First-principles data

crystal	case	theory	remark	average initial-state O 1s core-level binding energy shift relative to the same atoms in the defect-free structure [eV]
amorphous InGaZnO4 (cooled at 270 K/ps)	12 O atoms (those within 4 Å of the defect) at an O vacancy (charge 0; the missing O was bonded to 1 Ga and 2 Zn; nearest metals Ga at 1.5 Å, Zn at 1.7 Å, Zn at 1.9 Å, Ga at 2.7 Å and Ga at 2.7 Å)	r2SCAN	not checked against measurements; a learned potential made the glass; includes a lasting rearrangement of the glass	0.13